Computed values

Compound & Space group & Case & Functional & Remark & Result \\
\hline
InP & F-43m & recoiling In atom, bonded to 4 P, 144-atom cell at 0 K, kicked about 3° off [-1-1-1], 68° from pointing at a bonded neighbour, on a line that passes 2.2 Å from the P atom 4.4 Å ahead, one trajectory after a recoil of 10.9 eV & PBEsol on r²SCAN geometries & not checked against measurements & energy stored in the relaxed damage 4.84 eV \\
molybdenum(IV) sulfide & - & Mo primary knock-on atom (PKA), 2H polytype, bonded to 6 S, 150-atom cell at 0 K, at r2SCAN+rVV10's lattice, kicked about 3° off [-1010], 38° from pointing at a bonded neighbour, on a line that passes 1.5 Å from the S atom 1.9 Å ahead, one trajectory after a recoil of 42.8 eV & HSE06 on r²SCAN geometries & not checked against measurements; run without spin, though a magnetic state lies lower & energy stored in the relaxed damage 9.85 eV \\
GaInAs2 & - & In primary knock-on atom (PKA), CuAu-ordered zinc blende structure, bonded to 4 As, 144-atom cell at 0 K, kicked about 3° off [100], 56° from pointing at a bonded neighbour, on a line that passes 1.9 Å from the As atom 4.5 Å ahead, one trajectory after a recoil of 18.8 eV & RPBE on r²SCAN geometries & not checked against measurements & energy stored in the relaxed damage 4.39 eV \\
SiO2 & - & recoiling Si atom, α-quartz structure, bonded to 4 O, 180-atom cell at 0 K, kicked along [-0.06 -0.94 1 0.29], 48° from pointing at a bonded neighbour, on a line that passes 1.2 Å from the O atom 1.1 Å ahead, one trajectory after a recoil of 35.7 eV & PBEsol on r²SCAN geometries & not checked against measurements & energy stored in the relaxed damage 11.26 eV \\
gallium(III) phosphide & F-43m & P primary knock-on atom (PKA), bonded to 4 Ga, 144-atom cell at 0 K, kicked along [0.75 0.4 1], 54° from pointing at a bonded neighbour, on a line that passes 1.3 Å from the P atom 3.6 Å ahead & r²SCAN molecular dynamics & not checked against measurements & energy stored in the relaxed damage (after a recoil of 14.3 eV) 3.68 eV; energy stored in the relaxed damage (after a recoil of 18.8 eV) 7.13 eV; energy stored in the relaxed damage (after a recoil of 20.6 eV) 7.70 eV \\
magnesia & Fm-3m & Mg primary knock-on atom (PKA), bonded to 6 O, 184-atom cell at 0 K, kicked along [-1 -0.88 -0.23], 42° from pointing at a bonded neighbour, on a line that passes 0.6 Å from the Mg atom 2.9 Å ahead & r²SCAN molecular dynamics & not checked against measurements; may depend on the cell's size, as an interstitial ended nearer an image of its vacancy & energy stored in the relaxed damage (after a recoil of 74 eV) 10.02 eV \\
AlAs & F-43m & recoiling As atom, bonded to 4 Al, 144-atom cell at 0 K, kicked along [1 0.08 0.09], 55° from pointing at a bonded neighbour, on a line that passes 1.5 Å from the Al atom 4.5 Å ahead, one trajectory after a recoil of 14.3 eV & PBEsol on r²SCAN geometries & not checked against measurements & energy stored in the relaxed damage 6.72 eV \\
antimony tritelluride & - & Te primary knock-on atom (PKA), tetradymite structure, bonded to 3 Sb, 140-atom cell at 0 K, at r2SCAN+rVV10's lattice, kicked along [0.68 -1 0.32 0.05], 28° from pointing at a bonded neighbour, on a line that passes 1.2 Å from the Te atom 4.1 Å ahead & r²SCAN molecular dynamics & not checked against measurements & energy stored in the relaxed damage (after a recoil of 18.8 eV) 3.39 eV; energy stored in the relaxed damage (after a recoil of 20.6 eV) 3.32 eV \\
GaN & P63mc & recoiling Ga atom, wurtzite structure, bonded to 4 N, 192-atom cell at 0 K, kicked along [-0.7 1 -0.3 0.12], 50° from pointing at a bonded neighbour, on a line that passes 0.8 Å from the Ga atom 3.1 Å ahead, one trajectory after a recoil of 35.7 eV & RPBE on r²SCAN geometries & not checked against measurements & energy stored in the relaxed damage 11.44 eV \\
BN & - & recoiling N atom, hexagonal BN structure, bonded to 3 B, 192-atom cell at 0 K, at r2SCAN+rVV10's lattice, kicked along [0.16 -1 0.84 0.47], 60° from pointing at a bonded neighbour, on a line that passes 1.0 Å from the N atom 4.2 Å ahead, one trajectory after a recoil of 24.8 eV & PBEsol on r²SCAN geometries & not checked against measurements & energy stored in the relaxed damage 10.18 eV \\
disilicon dinitride oxide & - & Si primary knock-on atom (PKA), sinoite structure, axes c < b < a, bonded to 3 N and 1 O, 200-atom cell at 0 K, kicked along [-1 0.3 -0.33], 23° from pointing at a bonded neighbour, on a line that passes 0.6 Å from the O atom 1.5 Å ahead, one trajectory after a recoil of 32.6 eV & DFT-r2SCAN & not checked against measurements & energy stored in the relaxed damage 7.42 eV \\